Calculated properties

Task: estimate the DFT-r2SCAN result for VPt5Ag2 in I4/mmm.
Answer: density of states within about 0.2 eV of the Fermi energy 0.974 states/eV per atom

Task: estimate the DFT-PBEsol result for Ni7Zn3 in C2/m.
Answer: net magnetic moment μ 0.2 μB/atom

Task: estimate the DFT-HSE06 result for GaPd$_6$Te (gallium palladium telluride) in P4/mmm.
Answer: V/N 16 Å3/atom

Task: estimate the AM05 result for Tl2WBr6 in Fm-3m, cubic.
Answer: density of states within about 0.2 eV of the Fermi energy 1.097 states/eV per atom

Task: estimate the DFT-r2SCAN result for intermetallic CuPtNi$_2$Al$_2$ in Amm2 (uniaxial [001] strain of +0.8%).
Answer: maximum first-shell bond length around copper 2.666 Å and average lateral strain -0.302 %

Q: What does PBEsol+DMFT give for C$_4$Cl$_3$CoO$_4$Ge in R3?
A: The highest long-lived on-site d-electron moment in the paramagnetic (PM) phase is 0.000 Bohr magnetons and the largest unscreened (instantaneous) d-shell local moment is 1.280 Bohr magnetons.

Task: estimate the QSGW result for AlGaPAs in Pmm2.
Answer: computed smallest valence-to-conduction band gap at the same k-point 2.301 eV

Task: estimate the MACE-MPA-0 (machine-learned potential) result for SrSbS4 in P-1 (remark: doubtful: it relaxed to a cell whose proportions differ from the given one's by over 8%).
Answer: isotropic shear modulus μ (Hill approximation) 12.04 GPa, Young's modulus (Voigt–Reuss–Hill average) 31.07 GPa, ν$_{VRH}$ 0.290, longitudinal sound speed in the polycrystalline material 3.427 km/s, speed of sound (shear waves, polycrystal) 1.863 km/s and elastic-constant Debye temperature T$_D$ 206.4 K

Task: estimate the DFT-HSE06 result for HgAg$_2$SiSe$_3$Te in Cm.
Answer: a 8.500 Å, b-axis lattice constant 8.372 Å, lattice constant c 7.420 Å, crystallographic density D$_x$ 6.143 g/cc, average nearest-neighbour interatomic distance 2.462 Å and angle between the a and c axes of the conventional cell 124.1 deg

Q: What does DFT-PBEsol give for SnGeCSi$_5$ in P222 (uniaxial [001] strain of -1.5%)?
A: The V/N is 19 Å3/atom.

Q: What does PET-OMat-S (machine-learned potential) give for intermetallic MnRu$_4$CuGa$_2$ in P4/mmm (remark: without LO-TO splitting)?
A: The highest optical phonon frequency at Γ is 262 cm-1.

Task: estimate the DFT-PBEsol result for LaCsSeTe in R3m.
Answer: E$_{form}$ -1.6 eV per atom